DFT results

intermetallic InNiSn [F-43m] | hybrid DFT (HSE06) | DOS near E_F (about ±0.2 eV) 0.277 states/eV per atom | mean carrier speed at the Fermi energy 12.29 10⁵ m/s | G_VRH 44.60 GPa | isotropic Young's modulus in the Voigt–Reuss–Hill (VRH) scheme 115.5 GPa | elastic tensor component C11 160.0 GPa | elastic tensor component C12 60.50 GPa
AlIn3AsBi3 [Pmm2] | hybrid DFT (HSE06) | computed energy gap 0.0 eV
Ga3BAs2Sb2 [Pmm2] | PET-OMAD-S (machine-learned potential) | G_VRH 36.36 GPa | isotropic Young's modulus in the Voigt–Reuss–Hill (VRH) scheme 91.97 GPa | Poisson's ratio (Hill) 0.265 | empirically predicted hardness H_V 5.491 GPa | longitudinal wave speed c_L in a polycrystal 4.507 km s⁻¹ | v_t (polycrystal) 2.550 km s⁻¹
VTi3Si2Ge2 [Pm] | DFT (r2SCAN) | electron-phonon coupling constant λ 0.286 | 300 K electron mean free path 5.215 nm